NaAgPbSnCl6 (R3) was studied in r2SCAN, where its one-third of the trace of the high-frequency dielectric tensor equals 3.678 and its mean long-wavelength refractive index equals 1.918.

AgI (Fm-3m) was studied in r2SCAN+D3(BJ), where its one-third of the trace of the high-frequency dielectric tensor equals 6.601, its mean long-wavelength refractive index equals 2.569 and its optical birefringence (extraordinary minus ordinary) equals 0.000. Measurements on AgI (iodargyrite, P63mc) find a refractive index of 2.21 (at 589 nm). Measurements on AgI (iodyrite, P63mc) find a size of the birefringence of 0.01 (single crystal, at 589 nm). Measurements on AgI (phase not stated) find an electronic permittivity of 4.9 (optical dielectric constant).

Within r2SCAN, CsGaC2S6 (R-3, no. 148) (remark: doubtful) is found to have a one-third of the trace of the high-frequency dielectric tensor of 5.304 and a mean long-wavelength refractive index of 2.303.

Na2BaSrBi2 (P-4m2, no. 115) was studied in N12 (remark: doubtful), where its one-third of the trace of the high-frequency dielectric tensor equals 9.027 and its mean long-wavelength refractive index equals 3.005.

Within LDA, Sc2YGaN4 (R3m, no. 160) is found to have a one-third of the trace of the high-frequency dielectric tensor of 10.75 and a mean long-wavelength refractive index of 3.279.

InGaAlN3 (Cm, no. 8) was studied in PBEsol (remark: doubtful), where its one-third of the trace of the high-frequency dielectric tensor equals 6.209, its average lattice thermal conductivity at 300 K equals 69.77 W/m·K, its Tr(κ_L)/3 at 300 K with zero isotopic mass variance equals 71.39 W/m·K and its mean long-wavelength refractive index equals 2.492.

Within PBEsol, In2Al5As4P3 (R3m, no. 160) (biaxially strained by +1% in the (0001) plane) (remark: doubtful) is found to have a one-third of the trace of the high-frequency dielectric tensor of 9.938 and a mean long-wavelength refractive index of 3.152.

Within r2SCAN, Rb4BeAs2 (R-3m, no. 166) (remark: doubtful) is found to have a one-third of the trace of the high-frequency dielectric tensor of 4.231 and a mean long-wavelength refractive index of 2.057.

Within r2SCAN+D3(BJ)-ATM, ordered Cd0.5Hg0.5S (C2, no. 5) (remark: doubtful) is found to have a one-third of the trace of the high-frequency dielectric tensor of 7.733 and a mean long-wavelength refractive index of 2.781.

α-RbN3 (I4/mcm) was studied in LDA, where its one-third of the trace of the high-frequency dielectric tensor equals 2.590, its mean long-wavelength refractive index equals 1.609 and its optical birefringence (extraordinary minus ordinary) equals -0.209.

Ag2Au2SnPbO4 (C2) was studied in PBEsol (remark: doubtful), where its one-third of the trace of the high-frequency dielectric tensor equals 9.702 and its mean long-wavelength refractive index equals 3.115.

CuPN2 (I-42d, no. 122) (-3.6% [001] uniaxial strain) was studied in LDA+U, where its one-third of the trace of the high-frequency dielectric tensor equals 5.962, its mean long-wavelength refractive index equals 2.442 and its optical birefringence (extraordinary minus ordinary) equals -0.050.

half-Heusler NbIrGe was studied in PBEsol (remark: doubtful), where its one-third of the trace of the high-frequency dielectric tensor equals 21.32 and its mean long-wavelength refractive index equals 4.617.

Within PBEsol, SrCuBiSe3 (P21/m) (remark: doubtful) is found to have a one-third of the trace of the high-frequency dielectric tensor of 10.31, an average lattice thermal conductivity at 300 K of 1.031 W/m·K, a Tr(κ_L)/3 at 300 K with zero isotopic mass variance of 1.033 W/m·K and a mean long-wavelength refractive index of 3.211.

Within PBEsol, BaAg2HfS4 (I222, no. 23) (remark: doubtful) is found to have a one-third of the trace of the high-frequency dielectric tensor of 7.347 and a mean long-wavelength refractive index of 2.711.

Within r2SCAN+D4, CdBeSSe (P-4m2, no. 115) is found to have a one-third of the trace of the high-frequency dielectric tensor of 5.752, a mean long-wavelength refractive index of 2.398 and an optical birefringence (extraordinary minus ordinary) of 0.075.

Within PBEsol, MgHgZn2Te4 (P-4m2, no. 115) (remark: doubtful) is found to have a one-third of the trace of the high-frequency dielectric tensor of 9.293 and a mean long-wavelength refractive index of 3.049.

Within r2SCAN+D3(BJ), Na2Hf2O5 (C2/m, no. 12) (ε = +1.5% along [100], all other strain components zero) is found to have a one-third of the trace of the high-frequency dielectric tensor of 2.890 and a mean long-wavelength refractive index of 1.700.

NaBiTe2 (R-3m) was studied in PBEsol (remark: doubtful: it relaxed to a cell whose proportions differ from the given one's by over 8%), where its one-third of the trace of the high-frequency dielectric tensor equals 14.00 and its mean long-wavelength refractive index equals 3.741.

Within HLE16, K2AgAs (Cmcm, no. 63) is found to have a one-third of the trace of the high-frequency dielectric tensor of 5.076 and a mean long-wavelength refractive index of 2.253.

ordered AlAs0.5Sb0.5 (R3m, no. 160) was studied in PBEsol (remark: doubtful), where its one-third of the trace of the high-frequency dielectric tensor equals 10.98, its average lattice thermal conductivity at 300 K equals 25.93 W/m·K, its κ_L (⊥ c, 300 K) equals 29.67 W/m·K, its κ_L,c(300 K) equals 18.44 W/m·K, its Tr(κ_L)/3 at 300 K with zero isotopic mass variance equals 26.19 W/m·K and its mean long-wavelength refractive index equals 3.313.

Ca3TaN3 (Cmcm, no. 63) was studied in PBEsol (remark: doubtful), where its one-third of the trace of the high-frequency dielectric tensor equals 10.40 and its mean long-wavelength refractive index equals 3.224.

Ag2ZnCl4 (I-42m, no. 121) was studied in PBEsol, where its one-third of the trace of the high-frequency dielectric tensor equals 3.415, its mean long-wavelength refractive index equals 1.848 and its optical birefringence (extraordinary minus ordinary) equals -0.017.

Lu2C3N6 (R-3c, no. 167) was studied in PBEsol, where its one-third of the trace of the high-frequency dielectric tensor equals 3.949, its mean long-wavelength refractive index equals 1.987 and its optical birefringence (extraordinary minus ordinary) equals 0.614.

Within PBEsol, lithium thioantimonate (Li3SbS4) (P-43m, no. 215) (biaxially strained by +1% in the (001) plane) (remark: doubtful) is found to have a one-third of the trace of the high-frequency dielectric tensor of 4.694 and a mean long-wavelength refractive index of 2.167.

Within r2SCAN, barium thiosilicate (Ba2SiS4) (P2_1/m, no. 11) is found to have a one-third of the trace of the high-frequency dielectric tensor of 4.411 and a mean long-wavelength refractive index of 2.100.

Within PBEsol, CdInGaSe2Te2 (C2, no. 5) (-1.2% [001] uniaxial strain) (remark: doubtful) is found to have a one-third of the trace of the high-frequency dielectric tensor of 9.118 and a mean long-wavelength refractive index of 3.020.

Within r2SCAN, MgCd2SbClI2 (Pm, no. 6) (remark: doubtful) is found to have a one-third of the trace of the high-frequency dielectric tensor of 4.755 and a mean long-wavelength refractive index of 2.181.

Within LDA, Sr2GeN2F2 (P-3m1) is found to have a one-third of the trace of the high-frequency dielectric tensor of 3.292 and a mean long-wavelength refractive index of 1.814.

Cs3La2ScS6 (Cm, no. 8) was studied in PBEsol, where its one-third of the trace of the high-frequency dielectric tensor equals 5.337 and its mean long-wavelength refractive index equals 2.310.

KSePS (Cc) was studied in r2SCAN, where its one-third of the trace of the high-frequency dielectric tensor equals 4.508 and its mean long-wavelength refractive index equals 2.123.

Within LDA, fluorite-type strontium chloride (Fm-3m, no. 225) is found to have a one-third of the trace of the high-frequency dielectric tensor of 3.064, a mean long-wavelength refractive index of 1.750 and an optical birefringence (extraordinary minus ordinary) of 0.000. Experiment gives SrCl2 (Fm-3m) an electronic permittivity of 2.72 (fluorite) and a refractive index of 1.65 (at 589 nm).